Calculated properties

Ba$_{2}$SrBi$_{2}$ (space group No. 164)
functional: r²SCAN
elastic stiffness constant C$_{33}$: 36.49 GPa
elastic stiffness constant C$_{44}$: 15.22 GPa
maximum zone-centre vibrational frequency of the computational cell: 102.5 cm-1
excess enthalpy over a mechanical mixture of P$\bar{3}$m1 Sr$_{3}$Bi$_{2}$ and P$\bar{3}$m1 Ba$_{3}$Bi$_{2}$: 26.57 meV/atom
Poisson's ratio (Hill): 0.317
isotropic aggregate V$_{P}$: 2.664 km s⁻¹

YNi$_{2}$SiP (space group No. 107)
functional: vdW-DF-cx
elastic stiffness constant C$_{33}$: 262.2 GPa
elastic stiffness constant C$_{44}$: 107.0 GPa
Poisson's ratio (Hill): 0.264
isotropic aggregate V$_{P}$: 6.643 km s⁻¹
S-wave velocity of the polycrystalline material: 3.760 km s⁻¹
elastic-constant Debye temperature T$_{D}$: 512.9 K

Y2SiS (space group I41/amd)
functional: HSE
elastic stiffness constant C$_{33}$: 176.3 GPa
elastic stiffness constant C$_{44}$: 40.29 GPa
Poisson's ratio (Hill): 0.213
isotropic aggregate V$_{P}$: 5.953 km s⁻¹
S-wave velocity of the polycrystalline material: 3.595 km s⁻¹
elastic-constant Debye temperature T$_{D}$: 415.4 K

Hf$_{6}$AlAs$_{2}$ (space group No. 189)
functional: GGA-PBEsol
elastic stiffness constant C$_{33}$: 190.6 GPa
elastic stiffness constant C$_{44}$: 85.39 GPa
Poisson's ratio (Hill): 0.274
isotropic aggregate V$_{P}$: 4.409 km s⁻¹
S-wave velocity of the polycrystalline material: 2.462 km s⁻¹
elastic-constant Debye temperature T$_{D}$: 305.6 K

Pt$_{4}$PdCu$_{4}$ (space group No. 139)
functional: GGA-PBEsol
elastic stiffness constant C$_{33}$: 288.6 GPa
elastic stiffness constant C$_{44}$: 96.80 GPa
Poisson's ratio (Hill): 0.355
isotropic aggregate V$_{P}$: 4.515 km s⁻¹
S-wave velocity of the polycrystalline material: 2.141 km s⁻¹
elastic-constant Debye temperature T$_{D}$: 301.2 K

LaYCd6 (space group P4/mmm)
functional: vdW-DF2
elastic stiffness constant C$_{33}$: 53.41 GPa
elastic stiffness constant C$_{44}$: 22.89 GPa
Poisson's ratio (Hill): 0.350
isotropic aggregate V$_{P}$: 3.039 km s⁻¹
S-wave velocity of the polycrystalline material: 1.460 km s⁻¹
elastic-constant Debye temperature T$_{D}$: 164.0 K

ScPtAg (space group No. 129)
functional: GGA-PBEsol
elastic stiffness constant C$_{33}$: 207.4 GPa
elastic stiffness constant C$_{44}$: 45.65 GPa
Poisson's ratio (Hill): 0.380

La6Al7 (space group R-3m)
functional: GGA-PBEsol
elastic stiffness constant C$_{33}$: 116.9 GPa
elastic stiffness constant C$_{44}$: 27.33 GPa
Poisson's ratio (Hill): 0.260
isotropic aggregate V$_{P}$: 4.387 km s⁻¹
S-wave velocity of the polycrystalline material: 2.498 km s⁻¹
elastic-constant Debye temperature T$_{D}$: 285.5 K

Ta4WMo5 (space group P4/mmm)
functional: GGA-PBEsol
elastic stiffness constant C$_{33}$: 443.0 GPa
elastic stiffness constant C$_{44}$: 84.62 GPa
Poisson's ratio (Hill): 0.320
isotropic aggregate V$_{P}$: 5.286 km s⁻¹
S-wave velocity of the polycrystalline material: 2.718 km s⁻¹
elastic-constant Debye temperature T$_{D}$: 358.4 K

ZrPd7As2 (space group I4/mmm)
functional: GGA-PBEsol
elastic stiffness constant C$_{33}$: 201.2 GPa
elastic stiffness constant C$_{44}$: 68.83 GPa
Poisson's ratio (Hill): 0.377
isotropic aggregate V$_{P}$: 4.782 km s⁻¹
S-wave velocity of the polycrystalline material: 2.123 km s⁻¹
elastic-constant Debye temperature T$_{D}$: 282.4 K

Zr$_{5}$Zn (space group No. 123)
functional: HSE
elastic stiffness constant C$_{33}$: 116.3 GPa
elastic stiffness constant C$_{44}$: 66.58 GPa
Poisson's ratio (Hill): 0.303

Ba$_{5}$Ga$_{2}$Al$_{3}$Sn (space group No. 187)
functional: GGA-PBEsol
elastic stiffness constant C$_{33}$: 69.08 GPa
elastic stiffness constant C$_{44}$: 19.92 GPa
Poisson's ratio (Hill): 0.227

Ca$_{4}$RhAu$_{3}$ (space group No. 166)
functional: GGA-PBEsol
elastic stiffness constant C$_{33}$: 99.34 GPa
elastic stiffness constant C$_{44}$: 23.04 GPa
Poisson's ratio (Hill): 0.316
isotropic aggregate V$_{P}$: 3.420 km s⁻¹
S-wave velocity of the polycrystalline material: 1.775 km s⁻¹
elastic-constant Debye temperature T$_{D}$: 211.7 K

RuCo$_{2}$PtAl$_{4}$ (space group No. 166)
functional: r²SCAN
elastic stiffness constant C$_{33}$: 376.4 GPa
elastic stiffness constant C$_{44}$: 96.78 GPa
Poisson's ratio (Hill): 0.279
isotropic aggregate V$_{P}$: 6.341 km s⁻¹
S-wave velocity of the polycrystalline material: 3.509 km s⁻¹
elastic-constant Debye temperature T$_{D}$: 500.9 K

Ni$_{4}$S (space group No. 114)
functional: GGA-PBEsol
elastic stiffness constant C$_{33}$: 292.4 GPa
elastic stiffness constant C$_{44}$: 70.37 GPa
Poisson's ratio (Hill): 0.344
isotropic aggregate V$_{P}$: 6.032 km s⁻¹
S-wave velocity of the polycrystalline material: 2.944 km s⁻¹
elastic-constant Debye temperature T$_{D}$: 446.3 K

Ti2Ni3Si4 (space group P-3m1)
functional: GGA-PBEsol
elastic stiffness constant C$_{33}$: 241.1 GPa
elastic stiffness constant C$_{44}$: 63.94 GPa
Poisson's ratio (Hill): 0.300
isotropic aggregate V$_{P}$: 6.977 km s⁻¹
S-wave velocity of the polycrystalline material: 3.727 km s⁻¹
elastic-constant Debye temperature T$_{D}$: 515.3 K

Hf4AuGaN2 (space group P-6m2)
functional: GGA-PBEsol
elastic stiffness constant C$_{33}$: 305.8 GPa
elastic stiffness constant C$_{44}$: 102.5 GPa
Poisson's ratio (Hill): 0.272
isotropic aggregate V$_{P}$: 4.752 km s⁻¹
S-wave velocity of the polycrystalline material: 2.661 km s⁻¹
elastic-constant Debye temperature T$_{D}$: 354.8 K

HfTaAu (space group No. 129)
functional: GGA-PBEsol
elastic stiffness constant C$_{33}$: 263.0 GPa
elastic stiffness constant C$_{44}$: 81.60 GPa
Poisson's ratio (Hill): 0.323
isotropic aggregate V$_{P}$: 3.970 km s⁻¹
S-wave velocity of the polycrystalline material: 2.030 km s⁻¹
elastic-constant Debye temperature T$_{D}$: 256.4 K

Pd$_{2}$SnSe$_{3}$ (space group No. 164)
functional: GGA-PBEsol
elastic stiffness constant C$_{33}$: 83.24 GPa
elastic stiffness constant C$_{44}$: 38.43 GPa
Poisson's ratio (Hill): 0.339
isotropic aggregate V$_{P}$: 3.584 km s⁻¹
S-wave velocity of the polycrystalline material: 1.769 km s⁻¹
elastic-constant Debye temperature T$_{D}$: 216.5 K

CrSeBr (space group P3m1)
functional: rVV10
elastic stiffness constant C$_{33}$: 35.16 GPa
elastic stiffness constant C$_{44}$: 8.10 GPa
highest spin magnetic moment among all atomic sites: 3.013 μ_B
MCA energy (positive for easy-axis anisotropy): -0.012 meV/atom
magnetocrystalline anisotropy constant K (K > 0 for an easy axis): -0.081 MJ/m³
M$_{orb}$ for the most magnetic atomic species: 0.003 μ_B

BeAg2SnTe4 (space group I-42m)
functional: GGA-PBEsol
elastic stiffness constant C$_{33}$: 66.86 GPa
elastic stiffness constant C$_{44}$: 22.54 GPa
Poisson's ratio (Hill): 0.353
isotropic aggregate V$_{P}$: 3.406 km s⁻¹
S-wave velocity of the polycrystalline material: 1.621 km s⁻¹
elastic-constant Debye temperature T$_{D}$: 176.0 K

Ti$_{2}$NiZn$_{5}$ (space group No. 139)
functional: r²SCAN
elastic stiffness constant C$_{33}$: 152.2 GPa
elastic stiffness constant C$_{44}$: 103.4 GPa
Poisson's ratio (Hill): 0.326
isotropic aggregate V$_{P}$: 5.132 km s⁻¹
S-wave velocity of the polycrystalline material: 2.609 km s⁻¹
elastic-constant Debye temperature T$_{D}$: 362.5 K

V$_{5}$W$_{4}$Cr (space group No. 123)
functional: GGA-PBEsol
elastic stiffness constant C$_{33}$: 406.9 GPa
elastic stiffness constant C$_{44}$: 37.01 GPa
Poisson's ratio (Hill): 0.390
isotropic aggregate V$_{P}$: 5.191 km s⁻¹
S-wave velocity of the polycrystalline material: 2.204 km s⁻¹
elastic-constant Debye temperature T$_{D}$: 309.6 K

TaV$_{2}$W$_{2}$Si$_{10}$ (space group No. 139)
functional: GGA-PBEsol
elastic stiffness constant C$_{33}$: 480.9 GPa
elastic stiffness constant C$_{44}$: 213.1 GPa
Poisson's ratio (Hill): 0.171